Simulation summary

PBEsol run on Co2GaAl2 [P3m1] finished: length of lattice vector a = 3.980 angstrom, unit cell dimension c = 4.826 angstrom
PBEsol run on Al2PAs [R3m], S substituting for P, 1 in 7 finished: length of lattice vector a = 3.933 angstrom, unit cell dimension c = 19.28 angstrom, average of the 4 shortest interatomic distances from the doping site = 2.448 angstrom, relative change in volume per atom = -0.593 %
PBEsol run on TiTaGe2Si2 [C2], Sc substituting for Ta, 1 in 6 finished: length of lattice vector a = 4.902 angstrom, lattice parameter b = 8.424 angstrom, unit cell dimension c = 4.990 angstrom, average of the 14 shortest interatomic distances from the doping site = 2.897 angstrom, relative change in volume per atom = 0.804 %
PBEsol run on tetragonal Ti2PdZn [P4/mmm, #123], Cd_Pd, -1% (001) epitaxial strain, dopant fraction 1/8 finished: length of lattice vector a = 3.157 angstrom, unit cell dimension c = 6.098 angstrom, average of the 14 shortest interatomic distances from the doping site = 2.890 angstrom, relative change in volume per atom = 0.990 %
r2SCAN run on trigonal B3N2P [P3m1, #156], Ge_P, substitution level 1/4 finished: length of lattice vector a = 2.769 angstrom, unit cell dimension c = 7.042 angstrom, average of the 4 shortest interatomic distances from the doping site = 1.936 angstrom, relative change in volume per atom = 0.669 %
PBE run on tetragonal RbCuHfN2 [P-4m2, #115] finished: length of lattice vector a = 3.776 angstrom, unit cell dimension c = 6.608 angstrom
r²SCAN+D3(BJ) run on AgBiSCl2 [Cmcm], Zr substituting for Bi, 1 in 6 finished: length of lattice vector a = 3.990 angstrom, lattice parameter b = 13.48 angstrom, unit cell dimension c = 8.672 angstrom, average of the 8 shortest interatomic distances from the doping site = 2.712 angstrom, relative change in volume per atom = -1.741 %
PBEsol run on trigonal Co3Cu2 [P-3m1, #164] finished: length of lattice vector a = 2.471 angstrom, unit cell dimension c = 20.27 angstrom
PBE run on orthorhombic Hf2CN [Pmmn, #59] finished: length of lattice vector a = 3.252 angstrom, lattice parameter b = 4.580 angstrom, unit cell dimension c = 6.512 angstrom, density = 13.12 g/cm³, average nearest-neighbor distance = 2.275 angstrom, smallest interatomic separation = 2.259 angstrom
PBEsol run on hexagonal TaNbN2 [P-6m2, #187] finished: length of lattice vector a = 2.951 angstrom, unit cell dimension c = 5.530 angstrom
r2SCAN run on orthorhombic TiIrSi2 [Pmc21, #26] finished: length of lattice vector a = 3.835 angstrom, lattice parameter b = 4.639 angstrom, unit cell dimension c = 6.358 angstrom, density = 8.697 g/cm³, average nearest-neighbor distance = 2.393 angstrom, smallest interatomic separation = 2.385 angstrom
PBEsol run on w-InN finished: length of lattice vector a = 3.537 angstrom, unit cell dimension c = 5.714 angstrom [experiment: a = 3.54, c = 5.705 Å (hexagonal)]
PBEsol run on zinc-blende CdSe [F-43m] finished: length of lattice vector a = 6.090 angstrom, density = 5.629 g/cm³, average nearest-neighbor distance = 2.637 angstrom, mean interatomic distance between selenium and its 4 nearest neighbouring atoms = 2.637 angstrom [experiment: a = 6.08 Å (zincblende, 300 K), density 5.674 g/cm³ (sphalerite)]
PBEsol run on tetragonal BaSrNb2O6 [I4/mmm, #139], N_O, substitution level 1/18 finished: length of lattice vector a = 5.727 angstrom, unit cell dimension c = 8.121 angstrom, average of the 2 shortest interatomic distances from the doping site = 1.958 angstrom, relative change in volume per atom = 0.172 %
PBEsol run on rhombohedral MgCdSn2O6 [R3, #146] finished: length of lattice vector a = 5.398 angstrom, unit cell dimension c = 14.43 angstrom
PBEsol run on SiGe7 [Cmm2], under -1% of biaxial strain in the (110) plane finished: length of lattice vector a = 7.913 angstrom, lattice parameter b = 8.033 angstrom, unit cell dimension c = 5.595 angstrom
PBE run on B2AsSb [P-4m2] finished: length of lattice vector a = 3.568 angstrom, unit cell dimension c = 5.069 angstrom
PBEsol run on tetragonal SnGeO4 [P-421m, #113] finished: length of lattice vector a = 4.597 angstrom, unit cell dimension c = 6.110 angstrom, density = 6.568 g/cm³, average nearest-neighbor distance = 1.930 angstrom, smallest interatomic separation = 1.907 angstrom
r²SCAN+D3(BJ) run on monoclinic Bi2Sb2STe5 [Cm, #8], Pb_Sb (site 1 of 2), substitution level 1/6 finished: length of lattice vector a = 7.414 angstrom, lattice parameter b = 4.267 angstrom, unit cell dimension c = 20.55 angstrom, average of the 6 shortest interatomic distances from the doping site = 3.187 angstrom, relative change in volume per atom = 0.286 %
PBEsol run on PdNi3, (110) film, thickness ≈ 8 Å, indexed as {111} in the underlying cubic cell finished: length of lattice vector a = 4.336 angstrom, lattice parameter b = 5.139 angstrom, average nearest-neighbor distance = 2.440 angstrom, thickness d from the bottommost to the topmost atom = 6.417 angstrom
LDA run on rhombohedral Sc2In2GaN5 [R3m, #160] finished: length of lattice vector a = 3.171 angstrom, unit cell dimension c = 38.07 angstrom
r²SCAN+D3(BJ) run on NiTeSe [P3m1] finished: length of lattice vector a = 3.699 angstrom, unit cell dimension c = 5.053 angstrom
rev-vdW-DF2 run on orthorhombic GeS, Al_Ge, dopant: Al, 12.5% finished: length of lattice vector a = 10.07 angstrom, lattice parameter b = 3.633 angstrom, unit cell dimension c = 4.528 angstrom, average of the 3 shortest interatomic distances from the doping site = 2.389 angstrom, relative change in volume per atom = -0.973 %
PBEsol run on GaAlPSb [R3m], Se substituting for P, 1 in 7 finished: length of lattice vector a = 4.156 angstrom, unit cell dimension c = 20.09 angstrom, average of the 4 shortest interatomic distances from the doping site = 2.630 angstrom, relative change in volume per atom = 2.012 %
PBEsol run on Bi2Sb2SeTe5 [Cm] finished: length of lattice vector a = 20.03 angstrom, lattice parameter b = 4.286 angstrom, unit cell dimension c = 7.433 angstrom, density = 7.235 g/cm³, average nearest-neighbor distance = 2.978 angstrom, β (conventional cell) = 97.34 deg
r2SCAN run on Mg2Zn2SiGeS8 [C2/m], In substituting for Zn, 1 in 4 finished: length of lattice vector a = 12.62 angstrom, lattice parameter b = 7.298 angstrom, unit cell dimension c = 7.242 angstrom, average of the 6 shortest interatomic distances from the doping site = 2.586 angstrom, relative change in volume per atom = 2.267 %
PBEsol run on trigonal CdZnS2 [P3m1, #156] finished: length of lattice vector a = 3.937 angstrom, unit cell dimension c = 13.07 angstrom
r2SCAN run on cubic Al4SbAs3 [P-43m, #215] finished: length of lattice vector a = 5.805 angstrom, density = 3.858 g/cm³, average nearest-neighbor distance = 2.499 angstrom, mean interatomic distance between aluminum and its 4 nearest neighbouring atoms = 2.515 angstrom
PBE run on tetragonal BP [I-4m2, #119], S_P, +1.6% (001) epitaxial strain, dopant fraction 1/16 finished: length of lattice vector a = 3.266 angstrom, unit cell dimension c = 4.484 angstrom, average of the 4 shortest interatomic distances from the doping site = 2.011 angstrom, relative change in volume per atom = -0.779 %
PBE run on InGaPAs [R3m], O substituting for P (next to 1 Ga and 3 In), 1 in 8 finished: length of lattice vector a = 4.107 angstrom, unit cell dimension c = 40.35 angstrom, average of the 4 shortest interatomic distances from the doping site = 2.291 angstrom, relative change in volume per atom = -2.255 %
PBE run on VO2(R) finished: length of lattice vector a = 4.585 angstrom, unit cell dimension c = 2.840 angstrom [experiment: a = 4.55, c = 2.86 Å (R)]
PBE run on Mn3O4 [I41/amd] (remark: not the ground state) finished: length of lattice vector a = 5.819 angstrom, unit cell dimension c = 9.613 angstrom [experiment: a = 5.762, c = 9.47 Å (hausmannite)]